Q: What does r2SCAN+rVV10 give for Sr2La4As3N2 (I4/mmm)?
A: The colour CIELAB (L*) is 61, the colour CIELAB (a*) is 4, the colour CIELAB (b*) is -7 and the colour CIELAB (C*) is 8.

Q: What does r2SCAN meta-GGA give for Tb3CuSiSe7 (P63, no. 173)?
A: The bulk modulus is 62 GPa.

Task: estimate the r2SCAN+U shifted to the HSE06 gap result for NiTiMoO6 (P42nm).
Answer: refractive index at long wavelengths 2.61, electronic permittivity 6.80, refractive index at 589 nm 2.85, birefringence at long wavelengths 0.057, birefringence at 589 nm 0.020 and onset of direct absorption at 1 per μm 2.83 eV

Task: estimate the r2SCAN meta-GGA result for LaZrCo (P4/nmm, no. 129).
Answer: resistivity times mean free path along worst axis 12.3 ×10⁻¹⁶ Ω m²

Q: What does r2SCAN meta-GGA give for the 121Sb Mössbauer spectrum of Li3HoSb2 (P-3m1, no. 164)?
A: The isomer shift against InSb (Sb) is 1.76 mm/s, the quadrupole coupling (Sb) is -0.23 mm/s, the field gradient Vzz (Sb) is 0.53 ×10²¹ V/m² and the field gradient's asymmetry (Sb) is 0.00.

Task: estimate the r2SCAN meta-GGA result for TaCoAl5 (P4/mmm, no. 123).
Answer: reflectance (450 nm) 45 %, reflectance (550 nm) 48 %, reflectance (633 nm) 51 % and reflectance (650 nm) 51 %

Q: What does HSE06 hybrid DFT give for Ba3Mn2TiO9 (P63/mmc, no. 194)?
A: The sizes of the largest moments within atomic spheres (Mn) is 2.62 μB.

Task: estimate the r2SCAN meta-GGA result for UAuSb2 (P4/nmm).
Answer: sizes of spin moments (with spin-orbit coupling, U) 2.38 μB and net spin moment (with spin-orbit coupling) 2.50 μB per formula unit